At the HSE06@PBE level, a wurtzite AlN(10-10) slab (#186) (13.5 Å slab) shows a theoretical minimum vertical band gap of 4.009 eV. As measured, bulk AlN (wurtzite, P63mc) has a band gap of 6.2 eV (300 K, direct).